| Formula | Case | Method | Remark | Quadrupole coupling C_Q of ¹⁷O [MHz] |
|---|---|---|---|---|
| low-density amorphous structure of InGaZnO$_4$ at 5.24 grams per cubic centimetre | O atom (bonded to 1 In and 2 Zn; 2.64 Å from the defect) at an O vacancy holding two H (charge +2; as one H on metal and a hydroxyl; the missing O was bonded to 2 Ga and 1 Zn; nearest metals Ga at 1.8 Å, Zn at 2.0 Å, Ga at 2.7 Å, Zn at 3.1 Å and Zn at 3.6 Å) | LAK on r2SCAN geometries | such values missed their lab check; a learned potential made the glass | 3.59 |